{"formula": "BaZn2Sn3", "sg": "P6/mmm", "xc": "optB88-vdW", "remark": "doubtful", "DOS within ~0.2 eV of E_F [states/eV per atom]": 0.369}
{"formula": "Sr₄As₂N", "sg": "I4/mmm", "case": "on the lattice of Sr4Au2N", "xc": "r2SCAN", "DOS within ~0.2 eV of E_F [states/eV per atom]": 0.734}